We ran DFT-PBEsol on La4RuCd (F-43m) (relaxed using the r2SCAN functional) and found that its average Fermi velocity is 1.49 ×10⁵ m/s.